First-principles data

Q: What does HSE06 + SOC give for p-type conduction in La(CN2)F in Cmcm, No. 63?
A: The max. power factor/τ (T = 300 K) is 4.7 ×10¹⁰ W/(m K² s), the max. power factor/τ (T = 600 K) is 13 ×10¹⁰ W/(m K² s) and the max. power factor/τ (T = 900 K) is 23 ×10¹⁰ W/(m K² s).

Q: What does HSE06 + SOC give for mobile electrons in Ba3Y(BO3)3 in R-3, No. 148?
A: The max. power factor/τ (T = 300 K) is 11 ×10¹⁰ W/(m K² s), the max. power factor/τ (T = 600 K) is 22 ×10¹⁰ W/(m K² s) and the max. power factor/τ (T = 900 K) is 26 ×10¹⁰ W/(m K² s).

Q: What does r²SCAN + SOC give for p-type conduction in Sc2Se3 in R-3, No. 148 (remark: The undoped crystal's own electrons and holes change the coefficient by 10 μV/K or more up to 10¹⁸ per cm³ at 900 K, and the second set's often at heavier doping and lower temperature too. Those values hang on the gap, and on giving electrons and holes the same relaxation time. r2SCAN usually makes a gap too narrow. HSE06 gives these bands a gap of 1.68 eV)?
A: The max. power factor/τ (T = 300 K) is 4.3 ×10¹⁰ W/(m K² s), the max. power factor/τ (T = 600 K) is 14 ×10¹⁰ W/(m K² s) and the max. power factor/τ (T = 900 K) is 26 ×10¹⁰ W/(m K² s).

Task: estimate the r²SCAN + SOC result for mobile electrons in Cu3ScS3 in R-3, No. 148 (remark: The undoped crystal's own electrons and holes change the coefficient by 10 μV/K or more up to 10¹⁸ per cm³ at 900 K, and the second set's often at heavier doping and lower temperature too. Those values hang on the gap, and on giving electrons and holes the same relaxation time. r2SCAN usually makes a gap too narrow. HSE06 gives these bands a gap of 1.95 eV).
Answer: max. power factor/τ (T = 300 K) 17 ×10¹⁰ W/(m K² s), max. power factor/τ (T = 600 K) 31 ×10¹⁰ W/(m K² s) and max. power factor/τ (T = 900 K) 39 ×10¹⁰ W/(m K² s)

Q: What does r²SCAN + SOC give for p-type conduction in fluornatrocoulsellite (Na3CaMg3AlF14) (remark: The holes are so heavy that they may hop rather than move in bands, which the calculation assumes)?
A: The max. power factor/τ (T = 300 K) is 3.7 ×10¹⁰ W/(m K² s), the max. power factor/τ (T = 600 K) is 4.2 ×10¹⁰ W/(m K² s) and the max. power factor/τ (T = 900 K) is 4.6 ×10¹⁰ W/(m K² s).

Q: What does r²SCAN + SOC give for mobile electrons in Sr7W4O19 in C2/m, No. 12?
A: The max. power factor/τ (T = 300 K) is 14 ×10¹⁰ W/(m K² s), the max. power factor/τ (T = 600 K) is 23 ×10¹⁰ W/(m K² s) and the max. power factor/τ (T = 900 K) is 26 ×10¹⁰ W/(m K² s).

Q: What does r²SCAN + SOC give for mobile electrons in SrGeOSe2 in P212121, No. 19?
A: The maximum PF/τ at 300 K with a Seebeck coefficient of at least 100 μV/K in magnitude is 2.3 ×10¹⁰ W/(m K² s) and the maximum PF/τ at 600 K with a Seebeck coefficient of at least 100 μV/K in magnitude is 5.9 ×10¹⁰ W/(m K² s).

Q: What does r²SCAN + SOC give for p-type conduction in NaCN phase III?
A: The max. power factor/τ (T = 300 K) is 12 ×10¹⁰ W/(m K² s), the max. power factor/τ (T = 600 K) is 28 ×10¹⁰ W/(m K² s) and the max. power factor/τ (T = 900 K) is 39 ×10¹⁰ W/(m K² s).